Crystal	Symmetry	System	Functional	Remark	Result
Re on Hf's site in amorphous Hf41Si11N48	-	mean over sites	RPBE on r²SCAN geometries	not checked against measurements; a learned potential made the glass	energy of substitution with Re and Hf chemical potentials taken from the bulk elements 3.76 eV
amorphous mixed oxide of indium, gallium and zinc in the atomic proportions 5:1:3	-	O atom (neighbours Ga at 1.82 Å (which has 4 O), Zn at 1.99 Å (4 O), In at 2.10 Å (5 O); 2.57 Å from the defect) at an O vacancy (charge +2; the missing O was bonded to 2 In and 1 Ga; nearest metals In at 1.4 Å, In at 2.5 Å, Zn at 2.9 Å, Ga at 3.0 Å and Zn at 3.3 Å)	r²SCAN with a full core hole	such values missed their lab check; a learned potential made the glass; includes a lasting rearrangement of the glass	chemical shift of the O K absorption edge onset vs. the same atom with the defect absent -0.29 eV; shift of the intensity-weighted mean energy of the O K-edge absorption vs. the same atom with the defect absent 0.10 eV
MoP	P-6m2	Zn migration by the vacancy mechanism, on Mo's site, paired with a vacancy of Mo, rich limits set by the pure elements or spontaneous vacancies, ignoring other compounds	optB86b-vdW on r²SCAN geometries	the same calculation in r2SCAN missed its lab check; a structure wasn't relaxed in its final electronic state; a saddle isn't fully relaxed; diffusion in real samples may be far faster	E_a for diffusion, equilibrium c_v, Mo-rich 5.82 eV; E_a for diffusion, equilibrium c_v, P-rich 4.45 eV
La at the Σ5 (310)[001] symmetric tilt grain boundary in fcc Cu	-	one solute atom per 0.81 nm²	RPBE	only its sign in r2SCAN was checked against measurements	effect of solute on work of separation, per solute atom, Rice-Wang (positive = cohesion-enhancing, negative = embrittling), ground-state solute site on either fracture surface -0.42 eV
amorphous In-Zn oxide (In:Zn = 1:3)	-	O atom (bonded to 3 In and 1 Zn; 3.00 Å from the defect) at an O vacancy (charge +2; the missing O was bonded to 2 In and 2 Zn; nearest metals Zn at 2.1 Å, Zn at 2.5 Å, In at 2.5 Å, Zn at 2.9 Å and In at 2.9 Å)	r2SCAN meta-GGA	such values missed their lab check; a learned potential made the glass; includes a lasting rearrangement of the glass	¹⁷O C_Q 2.57 MHz; EFG asymmetry parameter η 0.42
interstitial O near the interface of nitrided SiO2 on Si(110)	-	1.9 Å into the Si from interface 1, bonded to 2 Si at charge 0, Fermi level at the VBM of Si, against O2 molecules	HSE06 hybrid DFT	one site in one model; not checked against measurements	formation energy for a defect charge of 0 -2.72 eV
hydrogen interstitial defect in amorphous In-Ga-Sn oxide of metal composition In:Ga:Sn = 4:1:1	-	N = 155 atoms, sample 6	HSE06 + transition-state theory with r²SCAN prefactors	a learned potential made the glass; the activation energy is too high, to judge by measurements on In-Ga-Zn oxides	E_a(D) of the defect (q = +1, 100–400 °C) 1.54 eV; log D_0 (base 10, D_0 in cm²/s) from the Arrhenius relation D = D_0 exp(-E_a/kT), q = +1, 100 to 400 °C -0.7
an SnS-type monolayer of Si2SSe (Si and S above, Si and Se below)	-	lowest form kept from a search in a 2×2 cell, on the polar form's lattice, space group P1	r²SCAN+rVV10	not checked against measurements; only roughly relaxed, and may have returned to the polar or another known form	magnitude of the potential step across it 0.09 V; thickness measured from the bottom atomic plane to the top atomic plane 4.36 Å
clean In2O3(111) (bixbyite, space group Ia-3)	-	C atom (bonded to 3 H and N; C-N 1.46 Å; one of 5 alike) of intact adsorbed HfCp(NMe2)3, θ = 0.56 nm⁻²	r²SCAN+rVV10	at best metastable, as a reacted form is lower	shortest C–H bond length 1.09 Å; max. C-H bond distance 1.10 Å; vertical position with respect to the top non-H surface atom prior to adsorption 1.4 Å
interstitial O near the interface of SiO2 on the polar faces of 4H-SiC	-	0.6 Å into the amorphous SiO2 from interface 2, the C face, (000-1), of 4H-SiC against SiO2, bonded to 2 Si at charge 0, bonded to 2 Si at charge -2, Fermi level at the VBM of 4H-SiC, against O2 molecules	HISS	one site in one model; the defect moves or rebonds away from this site; not checked against measurements	formation energy for a defect charge of 0 -2.51 eV
single interstitial Ga atom in a-Ta3N5	-	q = +3, mean over supercells	r2SCAN meta-GGA	a learned potential made the glass	Bader atomic charge of Ga at the migration starting point 1.73 e; N↑ − N↓ in the initial state of migration 0.0 Bohr magnetons; distance from Ga to its nearest atom at the start of migration 1.94 Å; elastic strain energy of the glass network at the start of migration 3.33 eV
monoclinic HfO2	P21/c	C on O's site next to Ta on Hf's site, charge +3, on the O site with 3 Hf at 2.04 to 2.14 Å, atom: C with 2 O at 1.52 Å, 1 Ta at 2.03 Å and 2 Hf at 2.37 to 2.80 Å, part of the defect	PBEsol ΔSCF on r²SCAN geometries	such values missed their lab check	ΔE_B(C 1s) relative to C_i (q = +4) -5.38 eV